Calculated properties

crystal & theory & result \\
\hline
ZrGe2 on Si(001) & r2SCAN with HSE06 band edges & Schottky barrier height for electrons 0.37 eV; Schottky barrier height for holes 0.75 eV \\
monoclinic Ag$_{2}$SiS$_{3}$(10$\bar{1}$)/cubic Ag$_{2}$MoO$_{4}$(111) heterojunction & r2SCAN+rVV10 with HSE06 band edges & hole barrier from Ag$_{2}$SiS$_{3}$ into Ag$_{2}$MoO$_{4}$ -0.30 eV; electron barrier from Ag$_{2}$MoO$_{4}$ into Ag$_{2}$SiS$_{3}$ -1.29 eV \\